compound & system & method & remark & result \\
\hline
reaction Si2Cl6* → SiCl2SiCl3* + Cl* on Ni-terminated δ-Ni2Si(100) (axes b < a < c) precovered with 3.8 Cl per nm² & supercell area of 1.05 nm² & optB88-vdW//rev-vdW-DF2 & the same calculation in rev-vdW-DF2 missed its lab check on clean surfaces' barriers; the layer rearranges into a higher form than its reference, and a lower one may exist; DFT didn't follow the whole path & forward activation barrier from the adsorbed reactant 0.61 eV \\
reaction Al(Me-amd)(CH3)* → Al(CH3)* + Me-amd* on Al/Cu-terminated θ-CuAl2(101) & Me-amd: N,N'-dimethylacetamidinate & r²SCAN+rVV10//rev-vdW-DF2 & the same calculation in rev-vdW-DF2 missed its lab check & forward activation barrier from the adsorbed reactant 0.56 eV \\
the reaction MoO2I2* → MoOI2* + O* on Mo(321) precovered with 12.6 NH per nm² & 1.11 nm² cell & r²SCAN+rVV10//rev-vdW-DF2 & the same calculation in rev-vdW-DF2 missed its lab check on clean surfaces' barriers; it may split as it lands; the barrier may be too high, as the path starts above the reactants' lowest state; the layer rearranges into a higher form than its reference, and a lower one may exist & forward activation barrier from the adsorbed reactant 1.09 eV \\
the reaction Si3H8* → SiH3SiH2SiH2* + H* on Si-terminated NiSi2(111) precovered with 8.7 Cl per nm² & 1.15 nm² cell & RPBE//rev-vdW-DF2 & the surface itself rearranges; the layer rearranges into a higher form than its reference, and a lower one may exist; the reactant is unbound in this method, so this means little & forward activation barrier from the adsorbed reactant 2.51 eV \\
Ti(CH$_3$CH(CH$_3$)O)3* ⟶ Ti(CH$_3$CH(CH$_3$)O)2* + CH$_3$CH(CH$_3$)O* over Si/Ti-terminated Ti$_5$Si$_3$(0001) & - & optB88-vdW//rev-vdW-DF2 & the same calculation in rev-vdW-DF2 missed its lab check; the program warned about an electronic state & forward activation barrier from the adsorbed reactant 0.62 eV \\
reaction cyclo[C(CH3)(CHC(CH3)(O))OSi]* → SiC(CH3)(CHC(CH3)(O))(O)* on Rh(100) & - & RPBE//rev-vdW-DF2 & further bonds break past the saddle & forward activation barrier from the adsorbed reactant 2.24 eV \\
the reaction H2O* → OH* + H* on Ru(0001) precovered with 1.9 chd per nm² & 1.59 nm² cell, chd: 1,3-cyclohexadiene & optB88-vdW//rev-vdW-DF2 & the same calculation in rev-vdW-DF2 missed its lab check on clean surfaces' barriers & forward activation barrier from the adsorbed reactant 0.63 eV; reverse activation barrier from the separately adsorbed products 1.22 eV \\
the reaction Al(CH2CHCH2)(CH3)* → Al(CH3)* + CH2CHCH2* on Al-terminated Ni2Al3(10-11) & - & RPBE//rev-vdW-DF2 & - & forward activation barrier from the adsorbed reactant 0.25 eV \\
reaction cyclo[CCHCHCHCH]* → CHCHCHCHC* on Si-terminated hexagonal MoSi2(10-11) & - & optB88-vdW//rev-vdW-DF2 & the same calculation in rev-vdW-DF2 missed its lab check & forward activation barrier from the adsorbed reactant 1.22 eV \\
the reaction Ti(CH3)Cl3* → Ti(CH2)Cl3* + H* on Si-terminated C54-TiSi2(111) precovered with 8.8 CH3 per nm² & 1.36 nm² cell & rev-vdW-DF2 & this method missed its lab check on clean surfaces' barriers; the surface itself rearranges; an adsorbed state may be short-lived; it may split as it lands; the layer rearranges into a higher form than its reference, and a lower one may exist; may include a further rebuilding of the surface & forward activation barrier from the adsorbed reactant 2.14 eV \\
reaction TaH2(NH2)Cp2* → TaH(NH2)Cp2* + H* on N-terminated ε-TaN(10-11) & - & optB88-vdW//rev-vdW-DF2 & the same calculation in rev-vdW-DF2 missed its lab check; an H atom lies under the surface at this top, so a lower path may exist & forward activation barrier from the adsorbed reactant 0.74 eV \\
the reaction Ni(acac)2* → Ni(CH3C(O)CHC(CH2)O)(acac)* + H* on Ni/Si-terminated NiSi(111) precovered with 7.8 Ni per nm² & 1.54 nm² cell, acac: acetylacetonate & r²SCAN+rVV10//rev-vdW-DF2 & the same calculation in rev-vdW-DF2 missed its lab check on clean surfaces' barriers & forward activation barrier from the adsorbed reactant 1.03 eV; energy of the activated complex relative to the reactant in the gas phase -2.33 eV \\
reaction (MeCp)* → cyclo[C(CH2)CHCHCHCH]* + H* on Si-terminated HfSi(210) (axes b < c < a) & - & optB88-vdW//rev-vdW-DF2 & the same calculation in rev-vdW-DF2 missed its lab check & forward activation barrier from the adsorbed reactant 1.11 eV \\
elementary step SiH$_2$OC(CH$_3$)(CHC(CH$_3$)(O))* → acac* + SiH$_2$* over the Co/Si-terminated CoSi$_2$(110) slab & acac: acetylacetonate & rev-vdW-DF2 & this method missed its lab check & forward activation barrier from the adsorbed reactant 0.91 eV \\
dissociation of adsorbed CH$_3$CH$_2$I into adsorbed C$_2$H$_5$ and I on Ir(111) at an EtCp precoverage of 1.9 nm⁻² & supercell area of 1.61 nm² & r²SCAN+rVV10//rev-vdW-DF2 & the same calculation in rev-vdW-DF2 missed its lab check on clean surfaces' barriers; further bonds break past the saddle & forward activation barrier from the adsorbed reactant 0.32 eV; reverse activation barrier from the separately adsorbed products 1.77 eV \\
surface dissociation of AlH(acac)* into AlH* and acac* on Al-terminated NiAl(100) & acac: acetylacetonate & rev-vdW-DF2 & this method missed its lab check & forward activation barrier from the adsorbed reactant 0.84 eV \\